Computed values

According to DFT-r2SCAN, rutile SnO2 (P42/mnm) has a density of 6.90 g/cm3, an energy above the convex hull of competing phases of -514 meV per atom and a cohesion energy of 4.85 eV per atom. When it is measured, the density is 7 g/cm³ (cassiterite, synthetic) and the cohesive energy is 4.77 eV per atom (tetragonal, atomization enthalpy at 298 K, thermochemical cycle).

According to r2SCAN+rVV10, MgSbF$_5$ (#15) has a density of 4.13 g/cm3, an energy above the convex hull of competing phases of 72 meV per atom and a cohesion energy of 4.31 eV per atom.

According to r2SCAN+rVV10, KRh$_4$As$_{12}$ (#204) has a density of 7.18 g/cm3, an energy above the convex hull of competing phases of -8 meV per atom, a cohesion energy of 4.12 eV per atom and a DOS at E$_F$ of 0.37 per eV per atom.

According to r2SCAN+rVV10, CuC$_3$N$_7$H$_2$ (#14) has a density of 2.59 g/cm3, an energy above the convex hull of competing phases of 245 meV per atom and a cohesion energy of 4.90 eV per atom.

According to DFT-r2SCAN, Sm3ThN4 (Cmmm) has a density of 9.34 g/cm3, an energy above the convex hull of competing phases of 5 meV per atom and a DOS at E$_F$ of 0.17 per eV per atom.

According to DFT-r2SCAN, Sr$_3$Co$_2$O$_6$ (#167) has a density of 5.72 g/cm3, an energy above the convex hull of competing phases of 1 meV per atom and a cohesion energy of 5.19 eV per atom.

According to DFT-r2SCAN, Ta2N (P-31m) (no spin) has a density of 15.67 g/cm3, a cohesion energy of 7.94 eV per atom and a DOS at E$_F$ of 0.293 per eV per atom. Measurements on Ta2N (P63/mmc) find a cohesive energy of 7.98 eV per atom (atomization enthalpy at 298 K, thermochemical cycle). Measurements on Ta2N (phase not stated) find a density of 15.42 g/cm³ (300 K).

At the r2SCAN+rVV10 level, strontianite (SrCO3) (Pnma) shows a density of 3.87 g/cm3, an energy above the convex hull of competing phases of -465 meV per atom and a cohesion energy of 6.15 eV per atom. Experimentally, it has a density of 3.8 g/cm³ (strontianite, specific gravity of mineral).

According to r2SCAN+rVV10, chalcopyrite silver indium telluride has a density of 5.92 g/cm3, an energy above the convex hull of competing phases of -26 meV per atom and a cohesion energy of 3.01 eV per atom. Measurements on AgInTe2 (I-42d) find a density of 6.12 g/cm³ (chalcopyrite, X-ray) and a cohesive energy of 2.68 eV per atom (heat of atomization).

According to r2SCAN+rVV10, DyNdTe₂ (R3̄m) has a density of 7.76 g/cm3, an energy above the convex hull of competing phases of 23 meV per atom and a DOS at E$_F$ of 0.52 per eV per atom.

According to DFT-r2SCAN, Ti$_6$O$_2$N (#162) has a density of 5.08 g/cm3, an energy above the convex hull of competing phases of 23 meV per atom, a cohesion energy of 6.06 eV per atom and a DOS at E$_F$ of 0.67 per eV per atom.

At the optB86b-vdW level, HfTeSe$_4$ (#10) shows a density of 6.48 g/cm3 and an energy above the convex hull of competing phases of 40 meV per atom.

At the DFT-r2SCAN level, ZrTe (P4/nmm) shows a density of 6.90 g/cm3, an energy above the convex hull of competing phases of 39 meV per atom, a cohesion energy of 4.98 eV per atom and a DOS at E$_F$ of 0.38 per eV per atom.

At the DFT-r2SCAN level, CePt2Si2 (P4/nmm) shows a density of 10.92 g/cm3, an energy above the convex hull of competing phases of -92 meV per atom, a cohesion energy of 6.11 eV per atom and a DOS at E$_F$ of 0.59 per eV per atom.

At the DFT-r2SCAN level, Fe$_4$Pt$_5$ (#139) shows a density of 15.57 g/cm3, an energy above the convex hull of competing phases of 83 meV per atom, a cohesion energy of 5.48 eV per atom and a DOS at E$_F$ of 0.77 per eV per atom.

At the DFT-r2SCAN level, SrPb$_2$Cl$_6$ (#58) shows a density of 3.91 g/cm3, an energy above the convex hull of competing phases of 53 meV per atom and a cohesion energy of 3.52 eV per atom.